Calculated properties

* triclinic PtTe2Br6 (P-1): r2SCAN+rVV10 density 5.40 g/cm³, energy above competing phases 26 meV/atom, cohesive energy 2.60 eV/atom
* vacancy-ordered double perovskite Rb2TeBr6 (Fm-3m): r2SCAN density 4.02 g/cm³, energy above competing phases -72 meV/atom, cohesive energy 2.49 eV/atom